Q: What does PET-OMat-S+D3(BJ) (machine-learned potential) give for the neutral magnesium vacancy (VMg) (site 2 of 2) in Mg2Sn3ZnO6 (magnesium tin zinc oxide) [Pm, no. 6] (24-atom host supercell, chemical potentials taken from the elemental phases)?
A: The defect formation energy is 5.26 eV.

Task: estimate the r²SCAN result for the neutral barium vacancy (VBa) (site 1 of 2) in Ba3FeTa2O9 (barium iron tantalum oxide) [P-3m1, no. 164] (30-atom host supercell, chemical potentials taken from the elemental phases) (remark: doubtful: the reference from which the result counts may be unsound).
Answer: defect formation energy 5.03 eV

Q: What does MS0 give for the neutral sodium vacancy (VNa) in CsNa2As (cesium sodium arsenide) [Pmmn, no. 59] (32-atom host supercell, chemical potentials taken from the elemental phases) (remark: doubtful: it includes the strain energy of another functional's geometry)?
A: The defect formation energy is 1.08 eV.

Q: What does PET-OMAD-S (machine-learned potential) give for a neutral Hf-on-Sc antisite in Sc3Hf5N8 [R-3m] (32-atom cell, from the pure elements)?
A: The defect formation energy is 0.62 eV.

Task: estimate the PBEsol result for a neutral Mn vacancy (next to 1 Mn, 7 Ru and 6 V) in V2Mn3Ru3 [R3m] (32-atom cell, from the pure elements) (remark: doubtful).
Answer: defect formation energy 1.54 eV

Q: What does PBEsol give for the neutral aluminum vacancy (VAl) (site 1 of 4) in Mo-Cu-Al compound Mo3Cu4Al4 [Cm, no. 8] (33-atom host supercell, chemical potentials taken from the elemental phases)?
A: The defect formation energy is 2.51 eV.

Q: What does optB88-vdW give for the neutral titanium vacancy (VTi) (site 1 of 3) in NbTi3O8 (niobium titanium oxide) [Cm, no. 8] (36-atom host supercell, chemical potentials taken from the elemental phases) (remark: doubtful: it includes the strain energy of another functional's geometry)?
A: The defect formation energy is 6.83 eV.

Q: What does r²SCAN give for a neutral Ge-on-Hf antisite in Hf2NbGe [P4/mmm] (32-atom cell, from the pure elements)?
A: The defect formation energy is 0.94 eV.

Q: What does r²SCAN+D3(BJ)-ATM give for a neutral phosphorus-on-gallium antisite (PGa) in Ga3Al4P7 (gallium aluminum phosphide) [R3, no. 146] (28-atom host supercell, chemical potentials taken from the elemental phases)?
A: The defect formation energy is 3.12 eV.

Task: estimate the HSE06+D3(BJ) result for a neutral phosphorus-on-sulfur antisite (PS) in CaPS3 [R-3, no. 148] (40-atom host supercell, chemical potentials taken from the elemental phases) (remark: doubtful: it includes the strain energy of another functional's geometry).
Answer: defect formation energy 2.87 eV

Q: What does HSE06 give for a neutral B interstitial in PtPd8 [I4/mmm] (27-atom cell, Pd-rich) (remark: doubtful: it includes the strain energy of another functional's geometry)?
A: The defect formation energy is -1.74 eV.

Task: estimate the LDA result for a neutral Mo vacancy in W2MoN3 [P1] (36-atom cell, from the pure elements) (remark: doubtful: it includes the strain energy of another functional's geometry).
Answer: defect formation energy -1.09 eV

Task: estimate the PBEsol result for a neutral Cd vacancy (site 1 of 2) in Cd3ZnS2Se2 [Cmm2] (32-atom cell, from the pure elements).
Answer: defect formation energy 3.47 eV

Q: What does PBEsol give for a neutral carbon interstitial (C_i) in C15 ScAl2 (Sc-rich limit, 24-atom supercell)?
A: The defect formation energy is 1.66 eV.

Q: What does AM05 give for a neutral ruthenium-on-iron antisite (RuFe) (next to 4 Fe and 4 Ru) in Ru-Fe-Ga compound RuFe2Ga [F-43m, no. 216] (32-atom host supercell, chemical potentials taken from the elemental phases) (remark: doubtful: it includes the strain energy of another functional's geometry)?
A: The defect formation energy is 0.88 eV.

Q: What does HSE06 give for a neutral rubidium-on-silver antisite (RbAg) in Rb2AgCrCl6 (rubidium silver chromium chloride) [Fm-3m, no. 225] (40-atom host supercell, chemical potentials taken from the elemental phases) (remark: doubtful: it includes the strain energy of another functional's geometry)?
A: The defect formation energy is -2.12 eV.